DFT results

1. bare (111)-oriented iridium surface, surface Ir atom (bonded to 9 Ir, and to S of the adsorbate; 0.1 Å above the adsorbate-free surface's top heavy atom; one of 3 alike) beside adsorbed atomic S, adsorbate coverage of 0.98 per nm²: r²SCAN+rVV10 shortest Ir–Ir bond length 2.68 angstrom, d_max(Ir–Ir) 2.79 angstrom, iridium–sulfur bond distance to the adsorbate 2.29 angstrom